Q: What does DFT-r2SCAN give for Mo3C2P (space group R32)?
A: The density of states within about 0.4 eV of the Fermi level is 0.282 states/eV per atom, the shear modulus (Hill average) is 184.0 GPa, the Young's modulus (Hill average) is 456.9 GPa, the highest zone-centre vibration of the computed cell is 542.3 cm⁻¹, the energy of mixing from MoP and MoC in the P-6m2 structure is 207.1 meV/atom and the Poisson's ratio (Hill average) is 0.242.

Task: estimate the DFT-PBEsol result for LaSeO (space group Cmce).
Answer: volume 20.3 Å³ per atom

Q: What does DFT-r2SCAN give for Al3P2As (space group C222)?
A: The electron effective mass is 0.31 electron masses.

Task: estimate the HSE12s result for InZr3 (space group P6_3/mmc) (remark: without LO-TO splitting).
Answer: highest zone-center phonon 210 cm⁻¹

Q: What does ωB97X give for ordered Si0.5Ge0.25Sn0.25 (space group Fmm2) (P = 1 GPa)?
A: The calculated band gap is 4.32 eV.

Q: What does DFT-PBEsol give for ordered Sn1.5Ge1.5N4 (space group R-3m) (remark: doubtful)?
A: The mean electronic relative permittivity is 7.968, the mean lattice thermal conductivity at 300 K is 30.10 W/(m K), the lattice thermal conductivity across the c axis at 300 K is 27.56 W/(m K), the lattice thermal conductivity along the c axis at 300 K is 35.17 W/(m K), the mean lattice thermal conductivity at 300 K with a single isotope of each element is 31.53 W/(m K) and the long-wavelength refractive index (mean over directions) is 2.823.

Q: What does DFT-r2SCAN give for magnesium oxide (space group Fm-3m) (uniaxially strained by +2% along [001], zero transverse strain)?
A: The energy relative to the unstrained cell is 3.138 meV/atom and the uniaxial stress, positive in tension is 5.667 GPa.

Q: What does DFT (LDA) give for yttrium oxyselenide (space group P-3m1) (biaxially strained by +1.2% in the (0001) plane)?
A: The energy relative to the unstrained cell is 3.456 meV/atom and the mean in-plane stress, positive in tension is 2.833 GPa.

Q: What does r2SCAN+rVV10 give for Tl6MoO12 (space group R-3)?
A: The volume is 13.4 Å³ per atom.

Task: estimate the DFT-PBEsol result for Sn4NiRu (space group R-3m).
Answer: volume 20.3 Å³ per atom

Q: What does HISS give for RuMn4Ta (space group F-43m)?
A: The density of states within about 0.2 eV of the Fermi level is 0.450 states/eV per atom, the elastic constant C11 is 152.7 GPa, the elastic constant C12 is 321.2 GPa and the elastic constant C44 is 145.0 GPa.

Task: estimate the HISS result for PdVGeSi (space group Pmn2_1).
Answer: calculated band gap 0.00 eV